Computed values

We ran G0W0 from r2SCAN on Na2In3Ge [P3m1] (start: r²SCAN) and found that its excited-electron lifetime at 2 eV from one-shot GW is 13.3 fs, its G₀W₀ IMFP for 2 eV electrons is 8.3 nm, its quasihole lifetime at 2 eV from one-shot GW is 3.5 fs, its hole IMFP at 2 eV (G0W0) is 2.2 nm and its G₀W₀ IMFP for 5 eV electrons is 1.7 nm.
When MgPd2Si [Pnma] (start: r²SCAN) is calculated with G0W0 from r2SCAN, the excited-electron lifetime at 2 eV from one-shot GW is 8.8 fs, the G₀W₀ IMFP for 2 eV electrons is 4.9 nm, the quasihole lifetime at 2 eV from one-shot GW is 10.0 fs, the hole IMFP at 2 eV (G0W0) is 2.23 nm and the G₀W₀ IMFP for 5 eV electrons is 1.6 nm.
We ran G0W0 from r2SCAN on W3Ni2N [P4132] and found that its excited-electron lifetime at 2 eV from one-shot GW is 9.5 fs, its G₀W₀ IMFP for 2 eV electrons is 1.3 nm, its G₀W₀ IMFP for 5 eV electrons is 0.4 nm, its quasihole lifetime at 2 eV from one-shot GW is 3.5 fs and its hole IMFP at 2 eV (G0W0) is 0.3 nm.
We ran G0W0 from r2SCAN on La5P4Te [Immm] and found that its excited-electron lifetime at 2 eV from one-shot GW is 13.5 fs, its G₀W₀ IMFP for 2 eV electrons is 1.1 nm, its G₀W₀ IMFP for 5 eV electrons is 0.7 nm, its quasihole lifetime at 2 eV from one-shot GW is 13.3 fs and its hole IMFP at 2 eV (G0W0) is 2.65 nm.